DFT results

1. C15H11FO (Cc): r2SCAN+rVV10 volume per atom 9.3 Å3/atom
2. Rb2SnTe2Se (P-1): r2SCAN+rVV10 shifted to the HSE06 gap calculated E_onset − Eg 0.17 eV, direct absorption onset at α = 10 μm⁻¹ 2.68 eV, direct contribution to the absorption coefficient at 589 nm 0.00 per μm, theoretical maximum power conversion efficiency of a 0.5 μm thick solar cell from direct absorption 12.8 %
3. LuNpO4 (P4/mmm): r2SCAN shifted to the HSE06 gap refractive index n (λ → ∞) 2.43, ε∞ 5.91, real part of the complex refractive index at 589 nm 2.64, static electronic birefringence 0.321, birefringence at 589 nm 0.519, direct absorption onset at α = 1 μm⁻¹ 2.85 eV
4. MgCoNi2C (P4/mmm): r2SCAN volume scaling exponent of the magnetic moment 1.51, bulk modulus 181 GPa
5. MgAs2S4 (C2/m): r2SCAN+rVV10 elastic stiffness constant C46 -4.1 GPa
6. Pt19Ge12 (C2): r2SCAN unscreened plasma frequency 2.37 eV, root mean square (RMS) electron velocity on the Fermi surface 3.44 ×10⁵ m/s, bulk resistivity × electron mean free path 32.6 ×10⁻¹⁶ Ω m², ħω_p,min 1.99 eV, maximum plasma frequency 2.60 eV, resistivity scaling figure of merit ρλ for the best axis 28.5 ×10⁻¹⁶ Ω m²
7. C10H15NO (P21): r2SCAN+rVV10 electron effective mass 2.00 m_0
8. ScZr5 (Cmmm): r2SCAN mean Bader atomic volume of scandium 13.7 Å^3, mean Bader atomic volume of zirconium 25.3 Å^3
9. (C8H6O4)(C4H4N2) (P-1): r2SCAN+rVV10 hole eff. mass (a direction) 0.81 m_0, mh* (3° from b) 9.4 m_0
10. ScMgRhGa (F-43m): r2SCAN (remark: metallic, and in good metals electrons carry most of the heat) K/G 2.64, longitudinal elastic wave velocity (vl) 5.13 km s⁻¹, sound velocity vT (shear mode) 2.58 km s⁻¹, average sound velocity 2.89 km s⁻¹, Debye temperature TD 336 K, κ_min 0.88 W m⁻¹ K⁻¹
11. La4Rh3Ge (Pmm2): r2SCAN Fermi-level density of states 0.54 per eV per atom
12. YIr4Sn6 (I-42m): r2SCAN EFG Vzz (Y) 10.8 ×10²¹ V/m², EFG asymmetry parameter η at the Y site 0.00